GFN1-xTB (tight binding) gives trigonal Co₂NiSi₆ (space group P3̄m1) (-1% biaxial strain in the (0001) plane) a total energy per atom referenced to zero strain of 2.130 meV per atom and a half-trace of the in-plane stress tensor (compression negative) of -2.486 GPa.
PET-OMat-S (machine-learned potential) gives monoclinic ordered Si₀.₅Ge₂.₅N₄ (space group Cc) (-2.4% biaxial strain in the (001) plane) a total energy per atom referenced to zero strain of 16.11 meV per atom and a half-trace of the in-plane stress tensor (compression negative) of -8.756 GPa.
PET-OMAD-S (machine-learned potential) predicts that zinc-blende GaN (space group F-43m) (+0.8% uniaxial strain along [001]) has a total energy per atom referenced to zero strain of 0.355 meV per atom and a longitudinal stress in uniaxial tension (+) or compression (−) of 1.301 GPa.
CHGNet 0.3.0 (machine-learned potential) gives rhombohedral MgCdSTe (space group R3m) (+1% biaxial strain in the (11-20) plane) a total energy per atom referenced to zero strain of 0.813 meV per atom and a half-trace of the in-plane stress tensor (compression negative) of 0.417 GPa.